DFT results

## BaAu2SiS4 (No. 23)
r²SCAN+rVV10 results
∂Eg/∂p: -129 meV/GPa
computed change in band gap per unit volumetric strain: 4.73 eV
computed change in the smallest direct energy gap per unit volumetric strain: 5.60 eV
bulk modulus: 36.7 GPa

## MgAu2O4 (I41/a)
DFT (r2SCAN) results
∂Eg/∂p: -5.1 meV/GPa
computed change in band gap per unit volumetric strain: 0.56 eV
computed change in the smallest direct energy gap per unit volumetric strain: 0.56 eV
bulk modulus: 109 GPa

## rhombohedral perovskite CsGeCl3
r²SCAN+rVV10 results
∂Eg/∂p: -491 meV/GPa
computed change in band gap per unit volumetric strain: 7.35 eV
computed change in the smallest direct energy gap per unit volumetric strain: 7.35 eV
bulk modulus: 15.0 GPa

## Al2S3 (No. 167)
DFT (r2SCAN) results
∂Eg/∂p: 6.8 meV/GPa
computed change in band gap per unit volumetric strain: -0.72 eV
computed change in the smallest direct energy gap per unit volumetric strain: -1.18 eV
bulk modulus: 106 GPa

## MgGa2Te4 (No. 166)
r²SCAN+rVV10 results
∂Eg/∂p: 65.6 meV/GPa
computed change in band gap per unit volumetric strain: -1.84 eV
computed change in the smallest direct energy gap per unit volumetric strain: -1.80 eV
bulk modulus: 28.1 GPa

## In2Te3 (No. 8)
r²SCAN+rVV10 results
∂Eg/∂p: -144 meV/GPa
computed change in band gap per unit volumetric strain: 2.19 eV
bulk modulus: 15.2 GPa

## Ca3SnS4 (No. 123)
DFT (r2SCAN) results
∂Eg/∂p: -58.2 meV/GPa
computed change in band gap per unit volumetric strain: 3.52 eV
computed change in the smallest direct energy gap per unit volumetric strain: 3.49 eV
bulk modulus: 60.6 GPa

## Rb2Ga2Sb2O7 (P-3m1)
DFT (r2SCAN) results
∂Eg/∂p: -49.8 meV/GPa
computed change in band gap per unit volumetric strain: 2.04 eV
computed change in the smallest direct energy gap per unit volumetric strain: 1.26 eV
bulk modulus: 40.9 GPa

## BaZnTi2O6 (No. 15)
DFT (r2SCAN) results
∂Eg/∂p: -5.2 meV/GPa
computed change in band gap per unit volumetric strain: 0.48 eV
computed change in the smallest direct energy gap per unit volumetric strain: 0.53 eV
bulk modulus: 92.5 GPa

## KCN4HO5 (No. 9)
DFT (r2SCAN) results
∂Eg/∂p: -36.1 meV/GPa
computed change in band gap per unit volumetric strain: 0.58 eV
computed change in the smallest direct energy gap per unit volumetric strain: 0.68 eV
bulk modulus: 16.1 GPa

## C24H24N4O4Si (No. 2)
r²SCAN+rVV10 results
∂Eg/∂p: -73.5 meV/GPa
computed change in band gap per unit volumetric strain: 0.88 eV
computed change in the smallest direct energy gap per unit volumetric strain: 0.86 eV
bulk modulus: 12.0 GPa

## CaW2O6 (No. 12)
r²SCAN+U results
∂Eg/∂p: -15.1 meV/GPa
computed change in band gap per unit volumetric strain: 1.41 eV
computed change in the smallest direct energy gap per unit volumetric strain: 1.39 eV
logarithmic derivative of the magnetic moment with respect to volume: 0.11
bulk modulus: 93.6 GPa

## SrB4Se7 (Pmn21)
DFT (r2SCAN) results
∂Eg/∂p: -9.8 meV/GPa
computed change in band gap per unit volumetric strain: 0.54 eV
computed change in the smallest direct energy gap per unit volumetric strain: 2.70 eV
bulk modulus: 55.2 GPa

## K2MoO4 (C2/m)
DFT (r2SCAN) results
∂Eg/∂p: 11.1 meV/GPa
computed change in band gap per unit volumetric strain: -0.35 eV
computed change in the smallest direct energy gap per unit volumetric strain: -0.18 eV
bulk modulus: 31.9 GPa

## BaSrTeS (No. 160)
r²SCAN+rVV10 results
∂Eg/∂p: -60.4 meV/GPa
computed change in band gap per unit volumetric strain: 2.47 eV
computed change in the smallest direct energy gap per unit volumetric strain: 2.05 eV
bulk modulus: 40.9 GPa

## BaB2O4 (Pbcn)
DFT (r2SCAN) results
∂Eg/∂p: 96.4 meV/GPa
computed change in band gap per unit volumetric strain: -5.02 eV
computed change in the smallest direct energy gap per unit volumetric strain: -3.81 eV
bulk modulus: 52.1 GPa
lab value: BaB2O4 (β, R3): bulk modulus = 60.6 GPa